DFT results

Q: What does r²SCAN give for Ca2Rh5GaSi2 (space group P4/mbm)?
A: The mean Bader basin volume (Ca) is 11.9 Å³, the mean Bader basin volume (Rh) is 19.8 Å³, the mean Bader basin volume (Ga) is 14.0 Å³ and the mean Bader basin volume (Si) is 10.5 Å³.

Q: What does r²SCAN with spin–orbit coupling give for RaSr3Br8 (space group I4/mmm)?
A: The valence spin splitting is 0.00 meV, the valence spin splitting coefficient α is 0.00 eV Å, the conduction spin splitting is 0.00 meV and the conduction spin splitting coefficient α is 0.00 eV Å.

Task: estimate the r²SCAN+rVV10 result for Rb2NaTlCl6 (space group P21/c).
Answer: field gradient Vzz (Rb) 1.68 ×10²¹ V/m², field gradient's asymmetry (Rb) 0.58, quadrupole coupling size (Rb) 5.41 MHz, highest NQR line (Rb) 2.85 MHz, field gradient Vzz (Na) -0.089 ×10²¹ V/m² and field gradient's asymmetry (Na) 0.65

Q: What does r²SCAN give for Sr2Ni5Sn4 (space group C2/m)?
A: The colour CIELAB (L*) is 74, the colour CIELAB (a*) is 3, the colour CIELAB (b*) is 10 and the colour CIELAB (C*) is 11.